Simulation summary

PET-OMat-S (machine-learned potential) run on hexagonal CoNi2Cu (space group P-6m2) (remark: without LO-TO splitting) finished: top optical phonon = 292 cm⁻¹
PET-OMat-S (machine-learned potential) run on tetragonal Ta2SiN (space group P4/mmm) (remark: without LO-TO splitting) finished: top optical phonon = 491 cm⁻¹
PBE run on trigonal ordered Cd0.5Zn0.5O (space group P3m1), ε_biax = +1% in the (0001) plane (remark: without LO-TO splitting) finished: top optical phonon = 499 cm⁻¹
PBE run on rhombohedral K4ZnBiAs (space group R3m) (remark: without LO-TO splitting) finished: top optical phonon = 286 cm⁻¹
PBEsol run on rhombohedral InAlPSb (space group R3m) (remark: without LO-TO splitting) finished: top optical phonon = 410 cm⁻¹
PBEsol run on monoclinic Na2ZnHfO4 (space group C2/m), +3.6% shear deformation between [010] and [100] (remark: without LO-TO splitting) finished: top optical phonon = 605 cm⁻¹
SevenNet-l3i5 (machine-learned potential) run on Pb3Sn5 (space group C222) (remark: without LO-TO splitting) finished: top optical phonon = 105 cm⁻¹
MACE-MPA-0 (machine-learned potential) run on NiAl7 (space group C2/m) (remark: without LO-TO splitting) finished: top optical phonon = 323 cm⁻¹
r²SCAN run on orthorhombic Li2PdO2 (space group Immm) (remark: without LO-TO splitting) finished: top optical phonon = 623 cm⁻¹
LDA run on cubic Cu3Ga (space group Pm-3m), in the unit cell of Ni3Ga (remark: without LO-TO splitting) finished: top optical phonon = 296 cm⁻¹
PBEsol run on orthorhombic PtSi, under an applied pressure of 6 GPa (remark: without LO-TO splitting) finished: top optical phonon = 418 cm⁻¹
MEAM (force field) run on Pt2Mo-type VNi2 (remark: doubtful: it relaxed to a cell whose proportions differ from the given one's by over 8%; without LO-TO splitting) finished: top optical phonon = 402 cm⁻¹
PBE run on tetragonal Hf2PbSiO8 (space group I-4m2) (remark: without LO-TO splitting) finished: top optical phonon = 896 cm⁻¹
PET-MAD-S 1.6 (machine-learned potential) run on TaVSe5 (space group I4mm) (remark: without LO-TO splitting) finished: top optical phonon = 285 cm⁻¹
PET-MAD-S 1.6 (machine-learned potential) run on trigonal InGaPSb (space group P3m1), in the unit cell of InAlPSb (remark: without LO-TO splitting) finished: top optical phonon = 321 cm⁻¹
SevenNet-0+D3(BJ) (machine-learned potential) run on monoclinic Mg3CdZn4O8 (space group Pm) (remark: without LO-TO splitting) finished: top optical phonon = 588 cm⁻¹